We ran RPBE on diffusion of the interstitial H along the coincidence interface of Al-terminated θ-CuAl2(001) with Ta-terminated WC-type TaN(0001) (matched at 3:15 surface cells, rotated by 15°, TaN strained by 0.1% and -3.7%) (remark: the same calculation in r2SCAN missed its lab check; an idealized interface) and found that its defect segregation energy with respect to bulk CuAl2 (negative = bound) is -0.29 eV.

We ran GGA-PBEsol on diffusion of the pair of substitutional Mo and a vacancy on Al sites along the (211) twin boundary in θ-CuAl2 (remark: not checked against measurements) and found that its defect segregation energy with respect to bulk CuAl2 (negative = bound) is -0.82 eV.

When diffusion of the pair of substitutional Si and a vacancy on Al sites along the coincidence interface of Al-terminated θ-CuAl2(001) with O-terminated α-quartz SiO2(0001) (matched at 3:5 surface cells, rotated by 15°, SiO2 strained by 3.5% and -0.4%) is calculated with r²SCAN (remark: this method missed its lab check; an idealized interface), the defect segregation energy with respect to bulk CuAl2 (negative = bound) is -1.82 eV.